DFT results

compound	symmetry	system	method	remark	result
TaV2Ru (110) surface	F-43m, cubic	8.6 Å thick film	DFT (r2SCAN)	-	average nearest-neighbor distance 2.549 Å; extent of the slab's atomic coordinates along the surface normal 6.551 Å; closest atom–atom distance 2.483 Å
Y2PdGa7	P4mm	neutral Y vacancy (next to 16 Ga), 30-atom cell	r²SCAN+D3(BJ)-ATM	-	density of states N(E) averaged over approximately EF ± 0.4 eV 0.300 states/eV per atom
fergusonite LuNbO4	C2/c	Er substituting for Lu, 1 in 4	hybrid DFT (HSE06)	-	total spin magnetic moment of the cell 3 μ_B; maximum local spin moment 2.955 μ_B
W3MoMn8	P3m1	neutral W-on-Mn antisite (site 1 of 4), 36-atom cell	HSE12	-	density of states N(E) averaged over approximately EF ± 0.4 eV 0.675 states/eV per atom
In2Ga3AlAs6	Pmm2, orthorhombic	point defect Sn_As (site 4 of 4), on 1 of 12 sublattice sites	DFT (r2SCAN)	-	theoretical electronic gap between occupied and empty levels 0.000 eV
Sr3Ca4Zn	P4/mmm, tetragonal	-	PET-MAD-S 1.6 (machine-learned potential)	-	E_form -0.03 eV atom⁻¹
FeCo2Ga	Fm-3m, cubic	point defect Sn_Ga, on 1 of 8 sublattice sites	PBEsol+DMFT	-	largest lasting magnetic moment of any d shell in the paramagnetic regime 2.588 μ_B; max. instantaneous d moment 2.789 μ_B
Au3Ag12Cu	P4/mmm, tetragonal	point defect Pd_Au (site 1 of 2), on 1 of 6 sublattice sites	HSEsol	-	density of states N(E) averaged over approximately EF ± 0.4 eV 0.249 states/eV per atom
Ca2MgAu3Al4	C222, orthorhombic	point defect Sn_Al (site 3 of 3), on 1 of 12 sublattice sites	optB88-vdW	doubtful: it includes the strain energy of another functional's geometry	energy of substitution -0.08 eV
La4YSn3 (101) surface	I4/mcm, tetragonal	13.9 Å thick film	DFT-PBEsol	-	γ_surf 0.97 J/m²
VSe (vanadium(II) selenide)	P63/mmc, hexagonal	point defect Rh_V, on 1 of 18 sublattice sites	HSEsol	not the ground state	total spin magnetic moment of the cell 52 μ_B; maximum local spin moment 2.648 μ_B
Ag2Al	P-62m, hexagonal	-	DFT (r2SCAN)	-	cell volume per atom 16.4 Å3/atom
CeSbTe	P4/nmm	(001) surface, 9.0 Å film	DFT (LDA)	-	workfunction 4.67 eV
Sc5As3	P63/mcm, hexagonal	point defect V_As^×, supercell of 32 atoms, under arsenic-rich conditions	PET-OMat-S (machine-learned potential)	-	E_form 3.99 eV
TaVO5	Pnma	As substituting for O (site 1 of 4), 1 in 20	DFT-PBEsol	-	theoretical electronic gap between occupied and empty levels 0.000 eV
Fe2Pt5Ni3	P4/mmm, tetragonal	point defect Cu_Ni (site 1 of 2), with 16.7% copper	DFT (r2SCAN)	-	unit-cell edge length a 2.720 Å; unit-cell parameter c 18.21 Å; average bond length at the dopant site (12 nearest neighbors) 2.666 Å; volumetric strain based on volume per atom 0.232 %